Calculated properties

| crystal | system | theory | remark | result |
|---|---|---|---|---|
| bare W(110) | reaction [C4H9S]* + LaCp3 → C5H5* + [C4H9S]La(C5H5)2 (LaCp3 = tris(cyclopentadienyl)lanthanum) at a full inhibitor layer of butanethiol (bound by BuSH → C4H9S* + ½ H2; 6.1 per nm²), 1.48 nm² cell, gas at 10 Pa | transition-state theory on r2SCAN+rVV10 | not checked against measurements; an inhibitor lifts off the surface, over an unknown barrier; from a constrained structure, not a true saddle; with estimated vibrations | log10 of the frequency factor for reaction of the adsorbed molecule in s⁻¹ at 250 °C 11.0; log10 of the rate constant from the adsorbed state in s⁻¹ at 250 °C -60.6 |
| α-cristobalite SiO2(101) with 4.9 single silanols per nm² | reaction O-[C3H9Si]* + MoCl5 → O-MoCl4* + [C3H9Si]Cl at a full inhibitor layer of (dimethylamino)trimethylsilane (bound by SiMe3(NMe2) + H* → SiC3H9* + C2H7N; 2.5 per nm²), 1.63 nm² cell, gas at 10 Pa | transition-state theory on rev-vdW-DF2//r2SCAN+rVV10 | not checked against measurements; a higher saddle may lie on the way; with estimated vibrations | log₁₀ of the net reaction rate per surface site (s⁻¹) at 250 °C, side reactions ignored -28.8; log₁₀ of the net reaction rate per surface site (s⁻¹) at 400 °C, side reactions ignored -22.8; log₁₀ of the net reaction rate per surface site (s⁻¹) at 550 °C, side reactions ignored -19.0 |